Calculated properties

| crystal | system | method | remark | activation barrier (from the adsorbed state) [eV] | transition-state energy (relative to the separated reactants) [eV] |
|---|---|---|---|---|---|
| SiOCH model surface of methylated a-SiO2 (2.8 Si-CH3/nm², 1.4 OH/nm²) | reaction OH* + HCOOH → O2CH* + H2O, surface cell area 1.45 nm² | HSE06-D3(BJ)//r²SCAN+rVV10 | r2SCAN+rVV10 missed its lab check on barriers; one patch of a glass that a learned potential made; the saddle covers only part of the step; the slab may have a lower form | 1.03 | 0.26 |
| Si(100)-(2×1), with one H on each dimer atom | reaction Si-H* + MoCl5 → Si-MoCl4* + HCl, 1.18 nm² cell | HSE06-D3(BJ)//r²SCAN+rVV10 | r2SCAN+rVV10 missed its lab check on barriers | 0.67 | -0.33 |